DFT results

r2SCAN run on Sr₂Ag₃Zn (Fmmm, no. 69), magnesium incorporated on the zinc sublattice (Mg_{Zn}), 1 in 6 finished: N(E) within ~0.4 eV of EF = 0.498 states/eV per atom
r2SCAN+rVV10 run on W₂TiMoTe₈ (Pmm2, no. 25) finished: N(E) within ~0.4 eV of EF = 0.412 states/eV per atom
HSE06 run on Ru₃Rh₂CoAl₆ (C2/m, no. 12), silver incorporated on the ruthenium sublattice (Ag_{Ru}) (site 1 of 2), 1 in 6 finished: N(E) within ~0.4 eV of EF = 0.168 states/eV per atom
PBEsol run on Co₂FeSi (Fm-3m, no. 225), indium incorporated on the iron sublattice (In_{Fe}), 1 in 8 finished: N(E) within ~0.4 eV of EF = 0.989 states/eV per atom, spin polarisation in the vicinity of the Fermi level = -61.69 %, net spin magnetic moment per cell = 38.61 Bohr magnetons, largest atomic spin magnetic moment = 2.773 Bohr magnetons
r2SCAN+SOC run on Ta₃Nb₂TiC₆ (P-1, no. 2), neutral carbon vacancy (V_{C}) (next to 3 Nb and 3 Ta), 24-atom cell finished: N(E) within ~0.4 eV of EF = 0.324 states/eV per atom
AM05 run on Cu₃SbSe₄ (Pmn2₁, no. 31), bismuth incorporated on the selenium sublattice (Bi_{Se}) (site 1 of 3), 1 in 16 finished: N(E) within ~0.4 eV of EF = 0.443 states/eV per atom
MS-B86bl run on Sc₄FeRh₃ (I4/mmm, no. 139), neutral scandium-on-rhodium antisite (Sc_{Rh}) (site 2 of 2), 32-atom cell (remark: doubtful: the average over energy may be far from the value at the Fermi level itself, and can even change the other way) finished: N(E) within ~0.4 eV of EF = 0.412 states/eV per atom
MS0 run on PtAg₅ (P-6m2, no. 187) (remark: doubtful) finished: N(E) within ~0.4 eV of EF = 0.351 states/eV per atom